Simulation summary

crystal & space group & system & method & remark & result \\
\hline
Fe3Ni5 & Pmm2 & +1% biaxial strain in (001), no Poisson relaxation & DFT-PBE & - & DOS within ~0.2 eV of EF 1.022 states/eV per atom; spin polarisation near the Fermi level -66.09 %; largest atomic spin magnetic moment 2.703 μB; strain energy 2.799 meV atom⁻¹; mean in-plane normal stress in the tension-positive convention 4.080 GPa \\
WTaTe4 & P-6m2 & +1.5% biaxial strain in the (0001) plane & rev-vdW-DF2 & - & DOS within ~0.2 eV of EF 0.523 states/eV per atom; strain energy 4.923 meV atom⁻¹; mean in-plane normal stress in the tension-positive convention 2.028 GPa \\
FePt2Ni5 & P4/mmm & biaxial ε∥ = -0.75%, (001) plane & DFT-PBEsol & - & DOS within ~0.2 eV of EF 1.265 states/eV per atom; spin polarisation near the Fermi level -55.43 %; largest atomic spin magnetic moment 2.864 μB; strain energy 1.188 meV atom⁻¹; mean in-plane normal stress in the tension-positive convention -2.191 GPa \\
AuGaSe2 & P4/nmm & - & DFT-PBE & - & DOS within ~0.2 eV of EF 0.268 states/eV per atom \\
Pt2Pd2GeSi3 & Pm & sheared by +1.5% between the [100] and [010] axes & DFT-PBEsol & - & DOS within ~0.2 eV of EF 0.246 states/eV per atom; strain energy 0.814 meV atom⁻¹; shear stress τ 1.164 GPa \\
CoNiB2 & Amm2 & - & DFT (LDA) & - & DOS within ~0.2 eV of EF 0.512 states/eV per atom; average Fermi velocity 3.385 10⁵ m/s \\
LiNiO2 (lithium nickel dioxide) & C2/m & biaxial ε∥ = +3%, (100) plane & DFT-PBE & - & DOS within ~0.2 eV of EF 0.528 states/eV per atom; average Fermi velocity 1.633 10⁵ m/s; spin polarisation near the Fermi level 99.98 %; largest atomic spin magnetic moment 0.758 μB \\
V3B4 & Immm & +1.6% biaxial strain in (001), no Poisson relaxation & DFT (LDA) & - & DOS within ~0.2 eV of EF 0.409 states/eV per atom; strain energy 9.869 meV atom⁻¹; mean in-plane normal stress in the tension-positive convention 11.47 GPa \\
Tb3Al & Pm-3m & uniaxial strain ∥ [111]: -2% & DFT-PBE & - & DOS within ~0.2 eV of EF 4.123 states/eV per atom; average Fermi velocity 0.782 10⁵ m/s; spin polarisation near the Fermi level -72.01 %; largest atomic spin magnetic moment 5.743 μB; strain energy 2.820 meV atom⁻¹; axial stress under uniaxial loading (tensile positive) -1.736 GPa \\
MnRhNiGe & F-43m & same cell size and shape as MnRhNiSn & DFT-PBEsol & - & DOS within ~0.2 eV of EF 0.871 states/eV per atom; average Fermi velocity 3.383 10⁵ m/s; spin polarisation near the Fermi level -33.51 %; largest atomic spin magnetic moment 3.630 μB \\
Ni6CdAlC2 & P4/mmm & - & PW91 & - & DOS within ~0.2 eV of EF 0.552 states/eV per atom \\
TiNiSi4 & F222 & - & DFT-PBE & - & DOS within ~0.2 eV of EF 0.597 states/eV per atom \\
NaLiTe2 & P6_3/mmc & biaxial ε∥ = -0.75%, (0001) plane & PBEsol+D3(BJ) & doubtful & DOS within ~0.2 eV of EF 0.070 states/eV per atom \\
LaIrGe3 & I4mm & - & DFT-PBEsol & - & DOS within ~0.2 eV of EF 0.293 states/eV per atom; ħω_p (directional average) 3.731 eV; Drude ħω_p (ab-plane component) 3.571 eV; Drude plasma energy ħω_p along the c axis 4.032 eV; mean ρ0 × λ over crystal directions 21.58 10⁻¹⁶ Ω m²; resistivity–mean free path product in the basal plane 24.19 10⁻¹⁶ Ω m² \\
KEuHfMoO6 & F-43m & - & LAK & doubtful & DOS within ~0.2 eV of EF 0.476 states/eV per atom; spin polarisation near the Fermi level 99.66 % \\
Co3PdMn2 & P3m1 & - & RPBE & - & DOS within ~0.2 eV of EF 1.199 states/eV per atom; spin polarisation near the Fermi level -35.64 %; largest atomic spin magnetic moment 1.794 μB \\